When NiMoB in Pnma is calculated with r²SCAN, the mean atomic volume is 10.2 A^3/atom.